NH2/NH-terminated β-Si3N4(0001) with 6.0 NH2 nm⁻² and 6.0 NH nm⁻², Cl atom (in Cl2Si; bonded to Si; one of 2 alike) of the adsorbed product of the step N-SiCl3* + H → N-SiCl2* + HCl (earlier: SiCl4 binds at N-H and loses Cl as HCl), coverage 0.67 × 10¹⁴ cm⁻²; r²SCAN ΔSCF on r²SCAN+rVV10 geometries (remark: not checked against measurements; the product may have lower forms); Cl 2p3/2 binding energy minus that of Cl bonded to Si in gaseous SiCl4: -2.68 eV; Cl 2p3/2 XPS shift due to initial-state effects, relative to Si-bound Cl in SiCl4 vapor: -1.41 eV; electronic relaxation part of the chlorine 2p3/2 XPS shift, referenced to Cl attached to Si in SiCl4 vapour: -1.27 eV
α-cristobalite SiO2(101) with 4.9 NH2 per nm², Cl atom (in Cl3Hf; bonded to Hf; one of 3 alike) of the adsorbed product of the step N-H* + HfCl4 → N-HfCl3* + HCl, coverage 0.61 per nm²; HSE06 ΔSCF on r²SCAN+rVV10 geometries (remark: not checked against measurements; one of several forms of this termination; the surface is metastable, as it has a lower form; the product may have lower forms); Cl 2p3/2 binding energy minus that of Cl bonded to Hf in gaseous HfCl4: -3.69 eV